ordered Ga0.25Al0.75As (space group #8), (010) face, film thickness 9.9 Å
functional: LDA
VBM depth below vacuum: 5.56 eV